DFT results

tetragonal Y2Ni4RhGe3 (P-4m2) by r²SCAN -> reflectance at 450 nm 48 %, reflectance at 550 nm 54 %, reflectance at 633 nm 57 %, reflectance at 650 nm 57 %
rhombohedral LaY2Pt9 (R-3m) by r²SCAN -> reflectance at 450 nm 60 %, reflectance at 550 nm 63 %, reflectance at 633 nm 63 %, reflectance at 650 nm 62 %
orthorhombic La5MgCo2 (Immm) by r²SCAN -> reflectance at 450 nm 57 %, reflectance at 550 nm 58 %, reflectance at 633 nm 59 %, reflectance at 650 nm 60 %
monoclinic Pd2In (C2/m) by r²SCAN -> reflectance at 450 nm 52 %, reflectance at 550 nm 59 %, reflectance at 633 nm 63 %, reflectance at 650 nm 64 %
RuIr (Pmma) by r²SCAN -> reflectance at 450 nm 72 %, reflectance at 550 nm 68 %, reflectance at 633 nm 63 %, reflectance at 650 nm 63 %
orthorhombic ScHf2Ni4Ge2Si2 (Immm) by r²SCAN -> reflectance at 450 nm 49 %, reflectance at 550 nm 47 %, reflectance at 633 nm 49 %, reflectance at 650 nm 50 %
tetragonal GdRuSi (P4/nmm) by r²SCAN -> reflectance at 450 nm 38 %, reflectance at 550 nm 45 %, reflectance at 633 nm 44 %, reflectance at 650 nm 44 %
TaVMo (P4/nmm) by r²SCAN -> reflectance at 450 nm 55 %, reflectance at 550 nm 59 %, reflectance at 633 nm 59 %, reflectance at 650 nm 59 %
trigonal SrMgPt2Ge2 (P-3m1) by r²SCAN -> reflectance at 450 nm 37 %, reflectance at 550 nm 56 %, reflectance at 633 nm 62 %, reflectance at 650 nm 61 %
HfCu4Be (R3m) by r²SCAN -> reflectance at 450 nm 58 %, reflectance at 550 nm 64 %, reflectance at 633 nm 70 %, reflectance at 650 nm 71 %
tetragonal Ti2V2Co (I4/mmm) by r²SCAN -> reflectance at 450 nm 51 %, reflectance at 550 nm 57 %, reflectance at 633 nm 60 %, reflectance at 650 nm 60 %
orthorhombic Sr3Pd2Sn7 (Cmmm) by r²SCAN -> reflectance at 450 nm 50 %, reflectance at 550 nm 55 %, reflectance at 633 nm 58 %, reflectance at 650 nm 59 %
monoclinic Y3Ni7Ge4 (C2/m) by r²SCAN -> reflectance at 450 nm 48 %, reflectance at 550 nm 53 %, reflectance at 633 nm 54 %, reflectance at 650 nm 55 %
tetragonal Y2NiPd3Al4 (P-4m2) by r²SCAN -> reflectance at 450 nm 45 %, reflectance at 550 nm 60 %, reflectance at 633 nm 65 %, reflectance at 650 nm 67 %
Sr4SbAs (P4/mmm) by r2SCAN+rVV10 -> reflectance at 450 nm 26 %, reflectance at 550 nm 19 %, reflectance at 633 nm 19 %, reflectance at 650 nm 19 %
trigonal Pt4Cu7Au (P-3m1) by r²SCAN -> reflectance at 450 nm 59 %, reflectance at 550 nm 65 %, reflectance at 633 nm 71 %, reflectance at 650 nm 71 %
monoclinic AgBiSn2Te4 (P2/m) by r2SCAN+rVV10 -> reflectance at 450 nm 66 %, reflectance at 550 nm 61 %, reflectance at 633 nm 66 %, reflectance at 650 nm 67 %
tetragonal CaLaPt5Ge2 (P4/mmm) by r²SCAN -> reflectance at 450 nm 55 %, reflectance at 550 nm 62 %, reflectance at 633 nm 64 %, reflectance at 650 nm 64 %
hexagonal Zr3C2As (P6_3/mmc) by r²SCAN -> reflectance at 450 nm 42 %, reflectance at 550 nm 48 %, reflectance at 633 nm 57 %, reflectance at 650 nm 54 %
La2Ni2Ag3 (C2/m) by r²SCAN -> reflectance at 450 nm 56 %, reflectance at 550 nm 56 %, reflectance at 633 nm 56 %, reflectance at 650 nm 57 %
rhombohedral Sr3La3YTe8 (R-3m) by r2SCAN+rVV10 -> reflectance at 450 nm 30 %, reflectance at 550 nm 20 %, reflectance at 633 nm 15 %, reflectance at 650 nm 14 %
Ag4In (Fdd2) by r²SCAN -> reflectance at 450 nm 72 %, reflectance at 550 nm 76 %, reflectance at 633 nm 74 %, reflectance at 650 nm 74 %
orthorhombic Hf2Zn3In (Fmmm) by r²SCAN -> reflectance at 450 nm 42 %, reflectance at 550 nm 47 %, reflectance at 633 nm 51 %, reflectance at 650 nm 52 %
monoclinic Nb7Ga3 (C2/m) by r²SCAN -> reflectance at 450 nm 55 %, reflectance at 550 nm 57 %, reflectance at 633 nm 59 %, reflectance at 650 nm 60 %
HfCu4Ag (F-43m) by r²SCAN -> reflectance at 450 nm 56 %, reflectance at 550 nm 58 %, reflectance at 633 nm 66 %, reflectance at 650 nm 67 %
tetragonal Ti2AgAl (P4/mmm) by r²SCAN -> reflectance at 450 nm 55 %, reflectance at 550 nm 52 %, reflectance at 633 nm 53 %, reflectance at 650 nm 53 %
tetragonal CaNi2Si2 (P4/nmm) by r²SCAN -> reflectance at 450 nm 47 %, reflectance at 550 nm 56 %, reflectance at 633 nm 62 %, reflectance at 650 nm 62 %
monoclinic Ba3Ga2Ge4 (C2/m) by r²SCAN -> reflectance at 450 nm 43 %, reflectance at 550 nm 41 %, reflectance at 633 nm 39 %, reflectance at 650 nm 38 %
orthorhombic Sc3Ir4Al (Pmmm) by r²SCAN -> reflectance at 450 nm 40 %, reflectance at 550 nm 49 %, reflectance at 633 nm 54 %, reflectance at 650 nm 55 %
orthorhombic Zr5Ga2Si2 (Cmce) by r²SCAN -> reflectance at 450 nm 48 %, reflectance at 550 nm 50 %, reflectance at 633 nm 50 %, reflectance at 650 nm 50 %
monoclinic Ca8Rh2Sn (C2/m) by r²SCAN -> reflectance at 450 nm 42 %, reflectance at 550 nm 49 %, reflectance at 633 nm 53 %, reflectance at 650 nm 53 %
SrAl (Cmcm) by r²SCAN -> reflectance at 450 nm 41 %, reflectance at 550 nm 44 %, reflectance at 633 nm 48 %, reflectance at 650 nm 48 %